First-principles data

Q: What does r²SCAN+rVV10 give for a surface Si atom (bonded to H and 3 Si; 0.9 Å below the adsorbate-free surface's top heavy atom) beside reacted Cl2 (split into 2 × Cl (on Si)) on fully H-covered Si(111) (one terminal H per top Si) (adsorption density 0.87 nm⁻²) (remark: other products may be lower)?
A: The bond length Si-H is 1.50 Å, the shortest bond length Si-Si is 2.31 Å and the longest bond length Si-Si is 2.33 Å.